DFT results

Q: What does GGA-PBEsol give for monoclinic Cs5Na3Te8 (Cm) (remark: doubtful: the cell and its end members may not have kept one structure)?
A: The energy of mixing ΔE_mix (reference states: NaTe and CsTe, both in space group Pbam) is 16.18 meV atom⁻¹.